Q: What does a search for surface states (r2SCAN+rVV10) give for Hg₂Ca₃Se₅ (space group #119)?
A: The calculated extent of unoccupied surface states into the band gap is 0.00 eV, the calculated extension of filled surface states into the gap from the valence band edge is 0.00 eV and the calculated total extent of surface states into the band gap is 0.00 eV.

Task: estimate the a search for surface states (r2SCAN+rVV10) result for SnMgAg₂Te₄ (space group #121).
Answer: calculated extent of unoccupied surface states into the band gap 0.00 eV, calculated extension of filled surface states into the gap from the valence band edge 0.00 eV and calculated total extent of surface states into the band gap 0.00 eV